compound & symmetry & system & method & remark & result \\
\hline
MnCoGe$_{2}$ (manganese cobalt germanide) & C2/m & (100) face, 5.5 Å thin film & MACE-MPA-0 (machine-learned potential) & - & surface energy 1.47 J/m² \\
MgCdCr4Se8 & F-43m & - & MACE-MPA-0 (machine-learned potential) & - & formation energy -0.65 eV per atom \\
ZrTaSi$_{2}$ (zirconium tantalum silicide) & R$\bar{3}$m & neutral H in an interstitial position, supercell size: 28 atoms & DFT-r2SCAN & - & largest shift of a host atom 0.626 Å \\
InSb$_{3}$Te$_{6}$ & - & Cl-on-Te substitution (site 5 of 6) in a sheet, 1/12 substitution & DFT-PBEsol & - & substitution energy -0.62 eV \\
GeSi$_{2}$N$_{4}$ & Cc & Bi-on-Ge substitution, 1/4 substitution & SCAN & doubtful: it includes the strain energy of another functional's geometry & substitution energy 5.16 eV \\
BaMnAu2 & P4/mmm & (110) surface, 4.9 Å film & DFT-PBEsol & - & density of states within about 0.2 eV of the Fermi level 0.525 states/eV per atom; spin polarisation near the Fermi level -25.65 %; largest spin moment on one atom 4.099 μB \\
BaCuCoAs$_{2}$ (barium copper cobalt arsenide) & I$\bar{4}$m2 & (100) face, 6.2 Å thin film & DFT-PBE & - & surface energy 0.68 J/m² \\
ordered W$_{0.5}$Mo$_{0.5}$ & Cmmm & - & rev-vdW-DF2 & - & density of states within about 0.2 eV of the Fermi level 0.549 states/eV per atom; mean Fermi velocity 7.656 10⁵ m/s \\